Calculated properties

| Crystal | Space group | Case | Functional | Remark | Net moment [μB/atom] |
|---|---|---|---|---|---|
| VSe2 | - | sheet | PBE+rVV10L | doubtful | 0.2 |
| InVTe4 | P-6m2 | spins alternating (10-10) planes | PBE+D3(BJ) | - | 0.0 |
| IrCoAl2 | P4/mmm | under uniaxial strain of -1% in the [110] direction | rSCAN | - | 0.1 |
| A15 V3Ga | - | under +5.4% shear between [001] and [110] | PBE | - | 0.0 |
| Mn2AlNbS6 | R3 | - | revPBE | - | 0.6 |
| MnFePtCo | Pmmm | +1% (100) biaxial strain | PBEsol | - | 0.0 |
| SrFe2HfO6 | R32 | - | r²SCAN | - | 1.0 |
| FeOCl | P2/c | under uniaxial strain of +0.5% in the [100] direction | rev-vdW-DF2 | - | 0.0 |
| MoVS4 | P-6m2 | - | r²SCAN | - | 0.2 |
| Cs2Cu3FeO4 | Ibam | - | PBE+U | - | 0.5 |
| Co3Pt2Ni3 | P-4m2 | +1.6% (001) biaxial strain, out-of-plane dimension fixed | LDA | - | 0.9 |
| Co4Al3Fe | P4/mmm | +2% (100) biaxial strain | PW91 | - | 0.7 |